Relaxed structures from a DFT study of the aqueous cleavage of the Si-C bond of Si(OH)3-C6H5 (a cluster model of a low-k film, as made or after a plasma) by OH⁻; 3 further explicit waters

They can include metastable forms and fragments. Learned potentials proposed many of the starting structures.

The reactants' complex (6 C, 15 H, 7 O and 1 Si atoms, charge -1, singlet), relaxed in B3LYP-D4 in a continuum of water:
29
pbc="F F F"
O -0.231 1.442 0.295
Si -0.844 0.054 -0.207
O -1.31 0.047 -1.796
O -2.192 -0.239 0.747
C 0.346 -1.377 -0.032
C 0.593 -2.298 -1.068
C 1.502 -3.35 -0.903
C 2.186 -3.501 0.307
C 1.957 -2.597 1.351
C 1.047 -1.549 1.18
O 2.423 1.637 0.261
O -0.321 1.985 2.898
O -2.678 2.324 -2.518
O -1.295 3.657 -0.595
H 1.425 1.557 0.264
H -1.825 0.83 -2.11
H -2.678 -1.056 0.562
H 0.07 -2.193 -2.022
H 1.677 -4.053 -1.722
H 2.898 -4.32 0.437
H 2.489 -2.709 2.299
H 0.882 -0.852 2.007
H 2.73 0.774 0.574
H -0.309 1.76 1.922
H -1.163 1.633 3.219
H -2.417 2.663 -3.387
H -2.223 2.913 -1.861
H -1.859 4.003 0.113
H -0.878 2.816 -0.215

The products' complex (6 C, 15 H, 7 O and 1 Si atoms, charge -1, singlet), relaxed in B3LYP-D4 in a continuum of water:
29
pbc="F F F"
O 0.019 -2.637 0.439
Si 1.154 -1.459 0.713
O 2.497 -2.283 1.235
O 0.631 -0.652 2.061
C -1.686 2.331 0.123
C -1.867 1.281 -0.787
C -2.293 0.028 -0.335
C -2.541 -0.177 1.027
C -2.352 0.869 1.939
C -1.922 2.123 1.487
O 0.151 -1.03 -2.823
O 3.829 -0.608 -1.708
O 1.702 2.082 -0.18
O 1.429 -0.534 -0.548
H -0.018 -2.997 -0.459
H 3.329 -1.789 1.249
H -0.183 -0.13 1.964
H -1.673 1.441 -1.851
H -2.431 -0.791 -1.045
H -2.874 -1.156 1.381
H -2.544 0.708 3.003
H -1.775 2.94 2.198
H 0.63 -0.843 -1.964
H -1.362 3.313 -0.233
H 3.98 -1.53 -1.963
H 0.819 2.391 0.07
H 2.931 -0.611 -1.269
H 1.586 1.097 -0.311
H 0.834 -1.38 -3.412

An intermediate (6 C, 15 H, 7 O and 1 Si atoms, charge -1, singlet), relaxed in B3LYP-D4 in a continuum of water:
29
pbc="F F F"
O 2.186 0.239 -1.429
Si 0.96 1.232 -0.564
O 2.207 2.259 -0.04
O 0.164 1.423 -2.059
C 0.45 -0.169 0.591
C -0.381 -1.217 0.146
C -0.784 -2.244 1.006
C -0.354 -2.254 2.338
C 0.477 -1.227 2.8
C 0.868 -0.198 1.934
O -2.587 0.981 -2.088
O 1.46 -1.939 -2.829
O -2.657 1.198 0.766
O -0.29 2.301 0.18
H 2.922 -0.018 -0.857
H 1.872 2.964 0.531
H 0.62 0.978 -2.788
H -0.733 -1.229 -0.889
H -1.435 -3.041 0.636
H -0.665 -3.056 3.012
H 0.819 -1.226 3.838
H 1.511 0.599 2.32
H -1.616 1.136 -2.134
H 1.713 -1.143 -2.286
H -2.768 1.012 -1.125
H -2.457 0.298 1.065
H 0.744 -2.355 -2.327
H -0.487 3.09 -0.346
H -1.759 1.606 0.599
